Simulation summary

WMo3Te2Se6 (P3m1) | r2SCAN+SOC | spin-splitting energy ΔE (VB): 80 meV | linear-in-k valence-band spin-splitting parameter: 0.80 eV Å | spin splitting ΔCB: 5 meV
In₃Hg₂Ag₃Te₈ (P4̄) | r2SCAN+SOC | spin-splitting energy ΔE (VB): 0.00 meV | linear-in-k valence-band spin-splitting parameter: 0.17 eV Å | spin splitting ΔCB: 0.00 meV | spin-splitting parameter α of the conduction band: 0.07 eV Å
Bi₂O₆Se (Ccce) | r2SCAN+SOC | spin-splitting energy ΔE (VB): 0.00 meV | linear-in-k valence-band spin-splitting parameter: 0.00 eV Å | spin splitting ΔCB: 0.00 meV | spin-splitting parameter α of the conduction band: 0.00 eV Å
La₃Si₂O₇Cl₃ (P2₁) | r2SCAN+SOC | spin-splitting energy ΔE (VB): 20 meV | spin splitting ΔCB: 6 meV
TaO₂ (P2₁/c) | r2SCAN+SOC | spin-splitting energy ΔE (VB): 0.00 meV | linear-in-k valence-band spin-splitting parameter: 0.00 eV Å | spin splitting ΔCB: 0.00 meV | spin-splitting parameter α of the conduction band: 0.00 eV Å
LiV₃O₁₂Te₂ (P1̄) | r2SCAN+SOC | spin-splitting energy ΔE (VB): 0.00 meV | linear-in-k valence-band spin-splitting parameter: 0.00 eV Å | spin splitting ΔCB: 0.00 meV | spin-splitting parameter α of the conduction band: 0.00 eV Å
C₄H₁₆B₂N₂ (P1̄) | r2SCAN+SOC | spin-splitting energy ΔE (VB): 0.00 meV | linear-in-k valence-band spin-splitting parameter: 0.00 eV Å | spin splitting ΔCB: 0.00 meV | spin-splitting parameter α of the conduction band: 0.00 eV Å
HgSr₃Br₈ (R3̄m) | r2SCAN+SOC | spin-splitting energy ΔE (VB): 0.00 meV | linear-in-k valence-band spin-splitting parameter: 0.00 eV Å | spin splitting ΔCB: 0.00 meV | spin-splitting parameter α of the conduction band: 0.00 eV Å
C₁₀H₈BiCl₃N₂ (P1̄) | r2SCAN+SOC | spin-splitting energy ΔE (VB): 0.00 meV | linear-in-k valence-band spin-splitting parameter: 0.00 eV Å | spin splitting ΔCB: 0.00 meV | spin-splitting parameter α of the conduction band: 0.00 eV Å
ZrAgRbTe₂S (P2₁/m) | r2SCAN+SOC | spin-splitting energy ΔE (VB): 0.00 meV | linear-in-k valence-band spin-splitting parameter: 0.00 eV Å | spin splitting ΔCB: 0.00 meV | spin-splitting parameter α of the conduction band: 0.00 eV Å
Pb3O4 (P42/mbc) | r2SCAN+SOC | spin-splitting energy ΔE (VB): 0.00 meV | linear-in-k valence-band spin-splitting parameter: 0.00 eV Å | spin splitting ΔCB: 0.00 meV | spin-splitting parameter α of the conduction band: 0.00 eV Å
CdTiP₂O₈ (C2/m) | r2SCAN+SOC | spin-splitting energy ΔE (VB): 0.00 meV | linear-in-k valence-band spin-splitting parameter: 0.00 eV Å | spin splitting ΔCB: 0.00 meV | spin-splitting parameter α of the conduction band: 0.00 eV Å
ordered Sr₀.₇₅Ca₀.₂₅Te (Cmmm) | r2SCAN+SOC | spin-splitting energy ΔE (VB): 0.00 meV | linear-in-k valence-band spin-splitting parameter: 0.00 eV Å | spin splitting ΔCB: 0.00 meV | spin-splitting parameter α of the conduction band: 0.00 eV Å
Rb2BaNb2O7 (C2/m) | r2SCAN+SOC | spin-splitting energy ΔE (VB): 0.00 meV | linear-in-k valence-band spin-splitting parameter: 0.00 eV Å | spin splitting ΔCB: 0.00 meV | spin-splitting parameter α of the conduction band: 0.00 eV Å
PtBi₂SrO₆ (R3) | r2SCAN+SOC | spin-splitting energy ΔE (VB): 210 meV | linear-in-k valence-band spin-splitting parameter: 0.70 eV Å | spin splitting ΔCB: 130 meV | spin-splitting parameter α of the conduction band: 0.68 eV Å
Cs₃GeSe₃ (C2/c) | r2SCAN+SOC | spin-splitting energy ΔE (VB): 0.00 meV | linear-in-k valence-band spin-splitting parameter: 0.00 eV Å | spin splitting ΔCB: 0.00 meV | spin-splitting parameter α of the conduction band: 0.00 eV Å
Al₂SeSCl₂ (Cm) | r2SCAN+SOC | spin-splitting energy ΔE (VB): 51 meV | spin splitting ΔCB: 0.00 meV
Bi₃Sr₆Sb (P2₁/c) | r2SCAN+SOC | spin-splitting energy ΔE (VB): 0.00 meV | linear-in-k valence-band spin-splitting parameter: 0.00 eV Å | spin splitting ΔCB: 0.00 meV | spin-splitting parameter α of the conduction band: 0.00 eV Å
C₇H₅N₅ (P2₁/m) | r2SCAN+SOC | spin-splitting energy ΔE (VB): 0.00 meV | linear-in-k valence-band spin-splitting parameter: 0.00 eV Å | spin splitting ΔCB: 0.00 meV | spin-splitting parameter α of the conduction band: 0.00 eV Å
ZrPbO₃ (Imma) | r2SCAN+SOC | spin-splitting energy ΔE (VB): 0.00 meV | linear-in-k valence-band spin-splitting parameter: 0.00 eV Å | spin splitting ΔCB: 0.00 meV | spin-splitting parameter α of the conduction band: 0.00 eV Å
C₁₆H₂₄N₆O₈ (P1̄) | r2SCAN+SOC | spin-splitting energy ΔE (VB): 0.00 meV | linear-in-k valence-band spin-splitting parameter: 0.00 eV Å | spin splitting ΔCB: 0.00 meV | spin-splitting parameter α of the conduction band: 0.00 eV Å
Ag₃PO₄ (Pmn2₁) | r2SCAN+SOC | spin-splitting energy ΔE (VB): 5 meV | linear-in-k valence-band spin-splitting parameter: 0.13 eV Å | spin splitting ΔCB: 0.00 meV
Ta₇BiO₁₉ (P6₃22) | r2SCAN+SOC | spin-splitting energy ΔE (VB): 1 meV | spin splitting ΔCB: 67 meV
C7H3NO4Pb (P21/c) | r2SCAN+SOC | spin-splitting energy ΔE (VB): 0.00 meV | linear-in-k valence-band spin-splitting parameter: 0.00 eV Å | spin splitting ΔCB: 0.00 meV | spin-splitting parameter α of the conduction band: 0.00 eV Å